DFT results

ScAlN₂ (space group P4/mmm), -1.2% biaxial strain in the (001) plane | PBEsol | lowest zone-centre optic mode frequency (negative when imaginary) 110.5 1/cm